Calculated properties

the reaction Ru(hfac)2(CO)2* → Ru(CF3C(O)CC(CF3)O)(hfac)(CO)2* + H* on Ru(0001) precovered with 5.0 O per nm², 1.59 nm² cell, hfac: hexafluoroacetylacetonate
functional: harmonic transition-state theory on RPBE//rev-vdW-DF2
remark: the barrier may be too high, as the path starts above the reactants' lowest state; any barrier to entering the layer is left out; may be too fast, as any rise to the separated fragments isn't counted
log10 of the reactive sticking probability at 300 °C, assuming no blocking by the layer: -42.5

the reaction HCHO* → CH2* + O* on Rh(111) precovered with 3.0 PF3 per nm², 1.01 nm² cell
functional: harmonic transition-state theory on r²SCAN+rVV10//rev-vdW-DF2
remark: the same calculation in rev-vdW-DF2 missed its lab check on clean surfaces' barriers; any barrier to entering the layer is left out; the slab's lower magnetic state isn't used
log10 of the reactive sticking probability at 300 °C, assuming no blocking by the layer: -1.5

reaction Ir(MeCp)(cod)* → Ir(cyclo[CCH2CH2CHCHCH2CH2CH])(MeCp)* + H* on Ir(211) precovered with 1.1 (MeCp) per nm², 1.82 nm² cell, cod: 1,5-cyclooctadiene
functional: harmonic transition-state theory on rev-vdW-DF2
remark: this method missed its lab check on clean surfaces' barriers; may be too fast, as any rise to the separated fragments isn't counted
log10 of the reactive sticking probability at 300 °C, assuming no blocking by the layer: 0.0

bond scission in CH3OH* to give CH3* and OH* on Mo(110) with a pre-existing CH2CHCH2 adlayer of density 2.7 nm⁻², slab cell with a surface area of 1.12 nm²
functional: harmonic transition-state theory on optB88-vdW//rev-vdW-DF2
remark: the same calculation in rev-vdW-DF2 missed its lab check on clean surfaces' barriers; any barrier to entering the layer is left out; only an estimate, as no saddle converged
log10 of the reactive sticking probability at 300 °C, assuming no blocking by the layer: -2.6